Computed values

With vdW-DF2, we obtain for Co substituting for Cu (next to 8 Al and 3 Ni) in Ni2Cu4Al9 [P-3m1] (1 in 12) a mean density of states in a window of roughly ±0.4 eV centred on E_F of 0.247 states/eV per atom.
Calculations on Hf substituting for Nb in NbCu2 [P6/mmm] (1 in 12) with HISS (remark: doubtful) yield a mean density of states in a window of roughly ±0.4 eV centred on E_F of 0.232 states/eV per atom.
Calculations on a neutral Al-site vacancy in TiCoAl2 [P4/mmm] (32-atom simulation cell) with PBEsol yield a mean density of states in a window of roughly ±0.4 eV centred on E_F of 0.831 states/eV per atom.
With LDA, we obtain for a neutral Ge-on-Se antisite (next to 3 In and 1 Sn) in SnGeIn4Se8 [R3m] (28-atom cell) a mean density of states in a window of roughly ±0.4 eV centred on E_F of 0.210 states/eV per atom.